DFT results

According to PBEsol+SOC, Bi3FeO in Pm-3m (on the lattice of Bi3GaO) has a net magnetic moment of 0.58 μB/atom.